Computed values

| crystal | space group | case | method | remark | result |
|---|---|---|---|---|---|
| otherwise H-terminated Si(001)-2×1 | - | band of the umbrella of SiH3 bonded to Ge (one mode per cell) at the reacting site after the step SiH3CH3(g) → SiH3* + CH3* (at the two atoms of one dimer (bare Ge and bare Ge)), lateral cell size 2.4 nm² | rev-vdW-DF2 | not checked against measurements; the product may have lower forms | infrared intensity (per cell, field normal to the surface) 120 km/mol |
| coincidence interface of Al3Sc(111) with Ru(0001) | - | coincidence lattice with 3:13 surface cells, θ = 16.1°, ε(Ru) = 2.7%, 2.7% | GGA-PBEsol | not checked against measurements; an idealized interface | work of cleaving inside the Al3Sc, leaving its interfacial layer attached 2.67 J/m² |
| the aqueous cleavage of the Si-C bond of Si(OH)3-CH2Si(OH)3 (a cluster model of SiC or SiCO) by OH⁻ | - | 3 further explicit waters, etchant at 1 mol/L, associative path | r2SCAN-D4/SMD//B3LYP-D4 | this method missed its lab check | Gibbs energy barrier at 25 °C (largest rise from the reactants or any minimum reached first) 104.7 kJ/mol; log10 of the Eyring rate per bond in s⁻¹ (25 °C, 1 mol/L of etchant) -5.6 |
| interstitial Sn in amorphous AlN | - | charge q = +1, average of all cells | DD-PBE0 on r2SCAN geometries | not checked against measurements; a learned potential made the glass; charge or spin leaves the guest in some cells | barrier to migrate 10 Å from its lowest site 4.57 eV |
| baddeleyite (ZrO<sub>2</sub>) | - | N at the O position paired with H at an interstitial site (N<sub>O</sub>–H<sub>i</sub>), charge +1, spin 1/2, on the O site with 3 Zr at a mean 2.09 Å, about C1 symmetry, nucleus: O with 4 Zr at 2.17 to 2.32 Å and 1 H at 2.31 Å, 2.79 Å from the atom with the most spin | HSE | this charge is never the stable one | isotropic ¹⁷O hyperfine coupling a -2.44 MHz; axial ¹⁷O hyperfine coupling b (A∥ = a + 2b) -1.80 MHz; quadrupole coupling eQVzz/h of ¹⁷O -0.69 MHz; field-gradient asymmetry η 0.72; net spin on the atom (in its Voronoi cell) 0.008 electrons; net p spin on the atom (in its PAW sphere) 0.007 electrons |
| gaseous PH(NH2) | - | name: amidohydridophosphorus | ωB97X-D3(BJ) | a structure keeps a stray imaginary mode | zero-point energy 0.904 eV; highest harmonic wavenumber 3745 cm-1 |
| gas-phase DEA reaction ClO<sub>2</sub>F + e⁻ → ClOF + O⁻ | - | - | r2SCAN-D4//ωB97X-D3(BJ) | not checked against measurements | thermochemical threshold energy at 0 K 1.88 eV |
| amorphous InGaZnO4 (cooled at 3 K/ps) | - | Ga atom (neighbours O at 1.89, 1.90, 1.96 and 2.30 Å; nearest metal Zn at 2.78 Å; 1.51 Å from the defect) with the most spin in its sphere at an O vacancy (charge +1; the missing O was bonded to 1 Ga and 2 Zn; nearest metals Ga at 1.5 Å, Zn at 2.0 Å, Zn at 2.0 Å, Ga at 2.9 Å and Ga at 3.0 Å) | LAK on r2SCAN geometries | not checked against measurements; a learned potential made the glass; the isotropic part lacks core polarization; this form is never the stable one in HSE06 | isotropic ⁶⁹Ga hyperfine coupling 2027 MHz; principal ⁶⁹Ga hyperfine value (smallest in size) 1957 MHz; principal ⁶⁹Ga hyperfine value (middle in size) 1962 MHz; principal ⁶⁹Ga hyperfine value (largest in size) 2162 MHz |
| amorphous oxide of In and Zn in the atomic ratio 1:2 | - | Zn atom (bonded to 5 O at 1.96 to 2.21 Å), sample 1, generated by quenching, no defect introduced | LAK on r2SCAN geometries | such values missed their lab check; a learned potential made the glass | quadrupole coupling C_Q of ⁶⁷Zn 12.9 MHz |
| amorphous SiO2 with 4.1 OH per nm² | - | MoF6 adsorbed on a full inhibitor layer of ethanol (bound by EtOH + OH* → C2H5O* + H2O; 3.4 per nm²), less one molecule per cell,, 1.45 nm² cell | HSE06-D3(BJ)//r2SCAN+rVV10 | not checked against measurements; one patch of a glass that a learned potential made; the slab has a lower form | molecular adsorption energy (negative if bound) -0.37 eV |
| gaseous GaFBr | - | name: bromofluorogallium | r2SCAN-D4//ωB97X-D3(BJ) | not checked against measurements | vertical ionization energy 9.63 eV; adiabatic ionization energy 8.56 eV; vertical electron affinity 2.34 eV; adiabatic electron affinity 2.91 eV; anion vertical detachment energy 3.39 eV |
| ferroelectric orthorhombic HfO<sub>2</sub> | - | H at an interstitial site (H<sub>i</sub>), charge -1, C1 symmetry, local vibrational mode: the 2nd highest of 3 | PBEsol at r2SCAN's lattice | - | harmonic wavenumber (96-site cell, one k-point) 1313 cm-1 |
| splitting of the Si–N linkage of Si(OSiH<sub>3</sub>)<sub>2</sub>(OH)-NHSiH<sub>3</sub> (a molecular model of silicon oxynitride) by the F⁻ anion in aqueous media | - | 3 extra explicit H2O, [etchant] = 1 M, associative pathway | ωB97M-V/C-PCM//B3LYP-D4 | this method missed its lab check; ωB97M-V's Si-N barriers are far below those from measured etch rates | Gibbs energy barrier at 25 °C (largest rise from the reactants or any minimum reached first) 61.3 kJ/mol; log10 of the Eyring rate per bond in s⁻¹ (25 °C, 1 mol/L of etchant) 2.1 |
| dissociative electron capture by Co(OH) in the gas phase to form Co⁻ and OH | - | - | r2SCAN-D4//ωB97X-D3(BJ) | not checked against measurements | thermochemical threshold energy at 0 K 2.68 eV |
| asymmetric 43.1° grain boundary (3 -15 5)/(13 -9 3) (Σ37) in fluorite NiSi2 | - | - | r²SCAN | - | radius of the largest interstitial hole, to the nearest nucleus 2.52 Å |
| isolated neutral Nb–Xe atom pair | - | best candidate found for the electronic ground state | scalar-relativistic r2SCAN | - | highest occupied orbital energy (0.35 Å apart) -4.25 eV; highest occupied orbital energy (0.4 Å apart) -3.76 eV; highest occupied orbital energy (0.45 Å apart) -3.93 eV; highest occupied orbital energy (0.5 Å apart) -4.08 eV; highest occupied orbital energy (0.6 Å apart) -3.71 eV; highest occupied orbital energy (0.7 Å apart) -2.72 eV |
| Al<sub>8</sub>Mo<sub>3</sub> | C2/m | Mo-site vacancy (V<sub>Mo</sub>), β = 101° | GGA-PBEsol | the same calculation in r2SCAN missed its lab check on diffusion in compounds; a lower path may exist; the path runs obliquely to this direction | migration barrier (along a) 4.22 eV; activation energy of diffusion, formation plus migration (along a, stoichiometric crystal at 300 °C) 5.87 eV |
| ferroelectric LiTaO<sub>3</sub> | - | Gd at the Li position (Gd<sub>Li</sub>) | r²SCAN | - | distance from the Gd atom to its nearest neighbour, O (charge +2) 2.18 Å; displacement of the Gd atom from the lattice site (charge +2) 0.43 Å |
| clean Pt(111) surface | - | reaction HfCl4 → HfCl3* + Cl* at a full inhibitor layer of acetic acid (bound by AcOH → C2H3O2* + ½ H2; 7.2 per nm²), less one molecule per cell,, lateral cell area: 1.67 nm² | optB88-vdW//r2SCAN+rVV10 | not checked against measurements; an inhibitor lifts off the surface, over an unknown barrier; includes a rearrangement of the surface; the inhibitors move aside, over an unknown barrier | transition-state energy (relative to the separated reactants) -1.04 eV; activation barrier (from the adsorbed state) 0.03 eV; shift of the transition-state energy by the inhibitor (inhibited less uninhibited surface, each at its best site) 0.19 eV |
| fluorinated β-Ga2O3(010), with 2.9 terminal F and 8.7 bridging F per nm² | - | surface Ga atom (bonded to 3 O and F; 3.0 Å below the surface's top heavy atom; one of 4 alike) | PBEsol ΔSCF on r2SCAN+rVV10 geometries | its lab check passed, but had no case like this; the surface is metastable, as it has a lower form | core-level Ga 2p3/2 binding-energy shift (relative to the substrate's own line) 0.34 eV |
| alpha-PbO<sub>2</sub>-type polymorph of TiO<sub>2</sub> with 1 scandium and 1 antimony co-substituted for titanium in every 8 formula units | - | most stable of the configurations tested, unstressed, C2 space group | r2SCAN+rVV10 | not checked against measurements; the α-PbO2-type cell's phonons weren't tested | mean bond length of Ti 1.937 Å; effective coordination number of Ti 5.4; mean bond length of Sb 1.993 Å; effective coordination number of Sb 6; mean bond length of Sc 2.084 Å; effective coordination number of Sc 5.9 |
| H_i in an a-HfO<sub>2</sub> stack with TaN(001) electrodes on both sides | - | 7.7 Å from the outermost electrode plane at interface 1, in a-HfO<sub>2</sub>, 8.0×10¹³ cm⁻² | LAK | one site in one model; only one void was searched; not checked against measurements | formation energy at the electrode's Fermi level (against H2 molecules) 0.16 eV |
| interstitial F at the coincidence interface of tetragonal MoSi2(110) with Ti-terminated TiN(111) | - | one solute atom per 0.71 nm², matched at 4:9 surface cells, rotated by 0.1°, TiN strained by 0.9% and 0.6% | GGA-PBEsol | the same calculation in r2SCAN missed its lab check; an idealized interface, with no sites tried inside the TiN; the conductor would break within itself first | Rice-Wang change in the work of separation per solute atom (negative if embrittling) (solute on the TiN fracture surface) -3.75 eV |
| amorphous indium gallium zinc oxide with an atomic ratio of In:Ga:Zn = 2:1:2 | - | O atom (bonded to 2 In and 2 Zn; 2.72 Å from the defect) at an O vacancy holding one H (charge -1; as H on metal; the missing O was bonded to 3 In; nearest metals In at 2.1 Å, In at 2.1 Å, In at 2.2 Å, Ga at 3.3 Å and In at 3.3 Å) | HSE06 on r2SCAN geometries | such values missed their lab check; a learned potential made the glass; metals trap two of the electrons, and in HSE06 such forms are almost never as stable as charge +1 | quadrupole coupling C_Q of ¹⁷O 1.76 MHz |